When sulfur replacing selenium (next to 1 Cd, 2 Hg and 1 Zn) in cadmium mercury zinc selenide (Cd2HgZn3Se6) (Cm, monoclinic) (1 of 18 replaced) is calculated with r²SCAN, the ΔE_sub is -0.11 eV.
We ran vdW-DF-C09 on copper replacing mercury in zinc-blende HgSe (1 of 16 replaced) and found that its ΔE_sub is 0.73 eV.
We ran r²SCAN on barium replacing calcium in Ca-Mg-Ni-In compound CaMgNi2In4 (Amm2, orthorhombic) (1 of 4 replaced) and found that its ΔE_sub is 0.69 eV.
When silicon replacing aluminum (next to 3 Al, 3 Co, 3 Cu and 2 Ir) in Ir-Co-Cu-Al compound IrCo2Cu2Al5 (C2/m, monoclinic) (1 of 15 replaced) is calculated with HSE06, the ΔE_sub is -0.10 eV.